r2SCAN with semicore states run on am-InGaZnO₄, O atom (bonded to 1 In, 2 Ga and 1 Zn at 1.97 to 2.20 Å), defect-free quenched configuration #3 (remark: such values missed their lab check; a learned potential made the glass) finished: quadrupole coupling C_Q of ¹⁷O = 1.93 MHz